Computed values

Task: estimate the r²SCAN+rVV10 result for a surface W atom (bonded to 10 W, and to Mo of the adsorbate; level with the adsorbate-free surface's top heavy atom; one of 2 alike) beside the adsorbed product of the step MoCl3* → MoCl2* + Cl* (earlier: MoCl5 dissociates at its bond to Cl, then the fragment gives Cl to the face) on bare (110)-oriented tungsten surface (adsorbate coverage of 0.88 per nm²) (remark: one Cl had left the Mo atom beforehand, which the equation doesn't show; the product may have lower forms).
Answer: shortest bond length W-W 2.67 Å, longest bond length W-W 3.24 Å and bond length W-Mo (to the adsorbate) 2.48 Å